Simulation summary

crystal & space group & method & bulk modulus [GPa] \\
\hline
intermetallic Ti$_{2}$Pd$_{3}$ & Cmcm & GGA-PBEsol & 177 \\
Nb$_{2}$Te$_{2}$Se & C2/m & r2SCAN+rVV10 & 68 \\
cesium mercury bromide (CsHg$_{2}$Br$_{4}$) & P$\bar{1}$ & r2SCAN+rVV10 & 14 \\
palladium sulfide (PdS) & P4$_{2}$/mmc & r²SCAN & 111 \\
Y3Rh6Ga5 & Pmmn & r²SCAN & 138 \\
bismuth iron oxide (BiFeO$_{4}$) & I4$_{1}$md & r2SCAN+U & 169 \\
ordered Hg$_{0.4}$Cd$_{0.4}$Zn$_{0.2}$Te & I$\bar{4}$m2 & r²SCAN & 42 \\
erbium yttrium aluminum oxide (ErYAl$_{2}$O$_{6}$) & Pmc2$_{1}$ & r²SCAN & 214 \\
ScCo2Si2 & I4/mmm & r²SCAN & 172 \\
intermetallic Co$_{6}$InGa$_{5}$ & P$\bar{3}$m1 & r²SCAN & 170 \\
barium lutetium telluride (BaLu$_{2}$Te$_{4}$) & Pnma & r2SCAN+rVV10 & 46 \\
Zn3Al2S6 & R3 & r²SCAN & 54 \\